crystal; case; method; remark; d_avg of the bonds involved in the stretching mode [Å]
α-cristobalite SiO2(101) with 4.9 single silanols per nm²; "band of the symmetric Si-O stretch of O bonded to two Si (mixed with the symmetric Si-O stretch of O bonded to C and Si; skeletal bend at Si bonded to four O; one mode per cell) at the reacting site after the step O-H* + Si(nPr)(OMe)3 → O-Si(OMe)3* + C3H8, 1.6 nm² cell"; rev-vdW-DF2; the product may have lower forms; 1.626